DFT results

With r2SCAN with semicore states, we obtain for an O atom (bonded to 2 In and 1 Ga at 1.86 to 2.14 Å) in amorphous In-Ga oxide (In:Ga = 2:1) (defect-free, quenched sample 8) (remark: such values missed their lab check; a learned potential made the glass) a quadrupole coupling C_Q of ¹⁷O of 5.34 MHz.

Calculations on an O atom (bonded to 2 Ga and 1 Zn; 3.15 Å from the defect) at an O vacancy holding one H (charge +1; as H on metal; the missing O was bonded to 3 Ga; nearest metals Ga at 1.7 Å, Ga at 2.3 Å, Ga at 2.5 Å, Ga at 2.9 Å and Ga at 3.3 Å) in gallium zinc oxide (amorphous, 5 Ga per 1 Zn) with r2SCAN (remark: such values missed their lab check; a learned potential made the glass) yield a quadrupole coupling C_Q of ¹⁷O of 5.20 MHz and a field-gradient asymmetry η of 0.68.

Calculations on an O atom (bonded to 3 Ga at 1.80 to 1.96 Å) in glassy Ga2O3 (non-defective cell, melt-quench realization 8) with LAK on r2SCAN geometries (remark: such values missed their lab check; a learned potential made the glass) yield a quadrupole coupling C_Q of ¹⁷O of 4.84 MHz.

Calculations on an O atom (bonded to 3 In and 1 Zn; 3.41 Å from the defect) at interstitial H (charge -1; as a hydroxyl; nearest metals In at 2.4 Å, In at 2.6 Å, Zn at 2.7 Å, Zn at 2.7 Å and In at 2.8 Å) in amorphous In-Zn oxide (In:Zn = 2:1) with HSE06 on r2SCAN geometries (remark: such values missed their lab check; a learned potential made the glass; it may ionize in a larger cell; metals trap two of the electrons, and in HSE06 such forms are almost never as stable as charge +1) yield a quadrupole coupling C_Q of ¹⁷O of -1.62 MHz.

With HSE06 on r2SCAN geometries, we obtain for an O atom (bonded to 2 In and 1 Ga; to 1 In, 1 Ga and 1 Zn without the defect; 2.42 Å from the defect) at an O vacancy (charge +2; the missing O was bonded to 3 In; nearest metals In at 2.2 Å, In at 2.4 Å, In at 2.7 Å, Ga at 2.8 Å and Zn at 3.3 Å) in amorphous indium gallium zinc oxide with an atomic ratio of In:Ga:Zn = 2:3:1 (remark: such values missed their lab check; a learned potential made the glass) a quadrupole coupling C_Q of ¹⁷O of 6.42 MHz.

With HSE06 on r2SCAN geometries, we obtain for an O atom (bonded to 3 In and 1 Zn; to 2 In and 1 Zn without the defect; 2.63 Å from the defect) at interstitial H (charge -1; as H on metal; nearest metals Zn at 1.7 Å, Zn at 1.8 Å, Ga at 3.1 Å, Zn at 3.1 Å and Ga at 3.2 Å) in amorphous In-Ga-Zn oxide (In:Ga:Zn = 3:2:1) (remark: such values missed their lab check; a learned potential made the glass; usually not the lowest form at this charge) a quadrupole coupling C_Q of ¹⁷O of 2.09 MHz.

Calculations on an O atom (bonded to 4 Zn at 1.94 to 1.97 Å) in amorphous Ga-Zn oxide (Ga:Zn = 1:5) (defect-free, quenched sample 7) with r2SCAN with semicore states (remark: such values missed their lab check; a learned potential made the glass) yield a quadrupole coupling C_Q of ¹⁷O of 1.61 MHz.

With HSE06 on r2SCAN geometries, we obtain for an O atom (bonded to 4 Ga; 3.86 Å from the defect) at interstitial H (charge -1; as a hydroxyl; nearest metals Ga at 2.2 Å, In at 2.6 Å, Ga at 2.8 Å, Ga at 2.8 Å and Ga at 3.1 Å) in indium gallium oxide (amorphous, 1 In per 5 Ga) (remark: such values missed their lab check; a learned potential made the glass; metals trap two of the electrons, and in HSE06 such forms are almost never as stable as charge +1; includes a lasting rearrangement of the glass) a quadrupole coupling C_Q of ¹⁷O of -2.55 MHz.

With LAK on r2SCAN geometries, we obtain for an O atom (bonded to 2 Ga and 1 Zn; 2.42 Å from the defect) at interstitial H (charge -1; as a hydroxyl; nearest metals Zn at 2.3 Å, Zn at 2.4 Å, Ga at 2.6 Å, Zn at 2.8 Å and Ga at 3.1 Å) in amorphous indium gallium zinc oxide with an atomic ratio of In:Ga:Zn = 1:2:1 (remark: such values missed their lab check; a learned potential made the glass; metals trap two of the electrons, and in HSE06 such forms are almost never as stable as charge +1) a quadrupole coupling C_Q of ¹⁷O of 5.79 MHz.

With HSE06 on r2SCAN geometries, we obtain for an O atom (bonded to 1 Ga and 3 Zn; 3.73 Å from the defect) at an O vacancy (charge +2; the missing O was bonded to 1 Ga and 3 Zn; nearest metals Ga at 1.8 Å, Zn at 2.2 Å, Zn at 2.3 Å, Zn at 2.3 Å and Zn at 3.1 Å) in gallium zinc oxide (amorphous, 1 Ga per 2 Zn) (remark: such values missed their lab check; a learned potential made the glass) a quadrupole coupling C_Q of ¹⁷O of 2.39 MHz.

With r2SCAN, we obtain for an O atom (bonded to 1 In and 3 Zn; 3.95 Å from the defect) at an O vacancy holding two H (charge +2; as one H on metal and a hydroxyl; the missing O was bonded to 3 In and 1 Zn; nearest metals Zn at 1.7 Å, In at 2.0 Å, In at 2.6 Å, In at 3.0 Å and In at 3.6 Å) in amorphous In-Zn oxide (In:Zn = 1:3) (remark: such values missed their lab check; a learned potential made the glass) a quadrupole coupling C_Q of ¹⁷O of -0.65 MHz and a field-gradient asymmetry η of 0.42.

With r2SCAN, we obtain for an O atom (bonded to 3 In; 3.74 Å from the defect) at interstitial H (charge -1; as a hydroxyl; nearest metals In at 2.3 Å, Zn at 2.5 Å, In at 2.5 Å, In at 2.7 Å and Zn at 3.0 Å) in amorphous indium gallium zinc oxide with an atomic ratio of In:Ga:Zn = 5:1:3 (remark: such values missed their lab check; a learned potential made the glass; metals trap two of the electrons, and in HSE06 such forms are almost never as stable as charge +1; includes a lasting rearrangement of the glass) a quadrupole coupling C_Q of ¹⁷O of 5.48 MHz and a field-gradient asymmetry η of 0.73.